Computed values

The recoil ejection of Cl from the surface of H-terminated Si(111) (initially one H per surface Si) with 7.8 H atoms per nm² replaced by Cl (kick along the outward normal to the Cl atom, which has 1 Cl-Si bond to the surface and is outermost, 1.15 nm² cell at 0 K) was studied in PBEsol on r²SCAN geometries (remark: the same calculation in r2SCAN missed its lab check on differences between elements' cohesive energies), where its E_removal (neutral Cl to infinite separation, unrelaxed) equals 4.29 eV.